{"compound": "HfZrO4", "space_group": "P-1", "system": "interstitial W, an ordered alloy", "method": "r²SCAN", "Q_Bader(W), q = -2 [e]": 0.55}